{"compound": "Bi2SeTe2", "system": "freestanding sheet", "method": "HSEsol", "computed E_gap [eV]": 1.32}
{"compound": "hexagonal diamond Si", "space_group": "No. 194", "system": "+3% (0001) biaxial strain", "method": "EDIP (force field)", "strain-induced change in total energy [meV/atom]": 24.15, "⟨σ∥⟩ (tension positive) [GPa]": 6.258}
{"compound": "W2Si3C5", "space_group": "No. 160", "system": "+2% [0001] uniaxial strain, lateral dimensions fixed", "method": "PBEsol", "mean nearest-neighbour distance [Å]": 1.938, "min. C–1NN distance [Å]": 1.891, "maximum first-shell C–neighbour separation r_max [Å]": 2.130}
{"compound": "Ru2SrBaO6", "space_group": "No. 38", "method": "MACE-MPA-0 (machine-learned potential)", "G_VRH [GPa]": 63.91, "Young's modulus E in the Hill approximation [GPa]": 167.1, "isotropic Poisson ratio (VRH)": 0.307, "speed of sound (longitudinal, polycrystalline) [km s⁻¹]": 5.903, "speed of sound (shear waves, polycrystal) [km s⁻¹]": 3.115, "Debye characteristic temperature from elastic data [K]": 438.9}
{"compound": "matlockite-type BaFCl", "space_group": "P4/nmm", "system": "at 1 GPa", "method": "r2SCAN", "lattice parameter a [Å]": 4.371, "lattice parameter c [Å]": 7.181, "calculated density [g/cc]": 4.643, "mean nearest-neighbour distance [Å]": 2.820, "min. Cl–1NN distance [Å]": 3.188, "maximum first-shell Cl–neighbour separation r_max [Å]": 3.335, "observed": "BaFCl (tetragonal, P4/nmm) at ambient pressure: density = 4.51 g/cm³ (291 K); BaFCl (PbFCl type, P4/nmm) at ambient pressure: a = 4.391 Å"}
{"compound": "H2CoO2", "space_group": "No. 164", "method": "HSE06", "largest on-site spin moment [μB]": 2.744}
{"compound": "AlGaGd2O6", "space_group": "No. 8", "method": "LAK", "largest on-site spin moment [μB]": 6.700}
{"compound": "Ni2Ba2OS2F2", "space_group": "No. 139", "method": "PBEsol", "calculated density [g/cc]": 5.800, "mean nearest-neighbour distance [Å]": 2.364, "lattice parameter a [Å]": 3.994, "lattice parameter c [Å]": 18.32, "⟨d⟩ from the Ni site to its 2 NNs [Å]": 1.997}